Calculated properties

[PW6B95-D3(BJ)//ωB97X-D3(BJ)] the reactant complex of the gas-phase protolysis Cu(dmap)2 + CH3OH → Cu(CH3O)(dmap) + Hdmap, doublet; Hdmap: 1-dimethylamino-2-propanol, dmap: 1-dimethylamino-2-propoxide (remark: not checked against measurements): H_rel (298 K, separated reactants as zero) = -45.0 kJ/mol
[GGA-PBEsol] bare (110)-oriented W, band of the skeletal bend at C bonded to O and three W (mixed with the W-C stretch of C bonded to O and three W; skeletal bend at W bonded to C, O and 10 W; one mode per cell) at the reacting site after the step Ru(dmbd)(CO)3 → Ru(dmbd)(CO)2* + CO* (dmbd = 2,3-dimethylbutadiene), 1.1 nm² per periodic cell (remark: such values missed their lab check in r2SCAN+rVV10; the product may have lower forms): harmonic normal-mode frequency = 322 cm⁻¹